Calculated properties

formula	symmetry	system	functional	calculated widest DOS gap near the Fermi level EF [eV]	calculated energy of the lowest unoccupied state relative to the highest occupied state [eV]
Sc5Al3N8	P4mm	Si substituting for Al (site 2 of 2), 8.33% Si	MS1	0.845	0.000